Cs₂W₃O₈F₄ (space group C2, monoclinic); r²SCAN+rVV10; volume 17 A^3/atom
BaSrSiO₄ (space group P2₁2₁2₁, orthorhombic); r²SCAN; shallow-donor binding energy in the hydrogenic effective-mass approximation 66.26 meV; orbit radius of a donor electron in the hydrogenic model 8.6 Å; total (electronic + ionic) dielectric constant ε0 for screening of a point charge 13.1
MgPt2Sn3 (space group I-42d), (111) surface; GGA-PBEsol; γ_surf 0.9 J/m2
NbCu₃Pb₁₀ (space group I4/m, tetragonal); r²SCAN; K0 54 GPa
Ra₅Ag₁₀HfGe₄S₂₀ (space group I222, orthorhombic); r²SCAN; volume 25 A^3/atom
Pb2O3 (space group P21/c); HSE; calculated Eg (direct) 1.87 eV
Sc₄Hf₃TaN₈ (space group R3̄m, rhombohedral); r²SCAN; G 186 GPa; elastic modulus 448 GPa
Ir₂Si (space group P4/nmm, tetragonal); r²SCAN; D_calc 15.96 g/cm³; signed distance to the hull of all other phases (positive above) 298 meV/atom; E_coh 6.57 eV/atom; total DOS at the Fermi energy 0.89 per eV per atom [measured: Ir2Si (Pnma): density = 17.066 g/cm³ (X-ray)]
Ba₂SrB₂N₄ (space group Fd3̄m, cubic); r²SCAN; formation energy from the elements -1.2 eV/atom
(101)-oriented scheelite-type calcium molybdenum oxide surface (space group I4₁/a, tetragonal); r²SCAN+rVV10; γ_surf 0.8 J/m2
Ba₅Zn₃ (space group I4/mcm, tetragonal); GGA-PBEsol; magnetization M 0.0 Bohr magnetons per atom
Sc4Ge3 (space group I-43d); r²SCAN; magnetization M 0.0 Bohr magnetons per atom
CsLaMgTe₂S (space group Cmc2₁, orthorhombic); HSE; calculated electronic band gap 2.9 eV
IrBi₂ (space group P31m, trigonal); r²SCAN; D_calc 12.73 g/cm³; signed distance to the hull of all other phases (positive above) 44 meV/atom; E_coh 3.91 eV/atom; total DOS at the Fermi energy 0.33 per eV per atom
InSnNb₂S₄ (space group P3̄m1, trigonal); r²SCAN+rVV10; volume 21 A^3/atom
(100)-oriented RbSc₃Ta₂W₂O₁₆ surface (space group P2/c, monoclinic); G0W0 from r²SCAN, with the vacuum from r²SCAN; ionization energy (G0W0) 4.35 eV; electron affinity χ at the G_0W_0 level -1.09 eV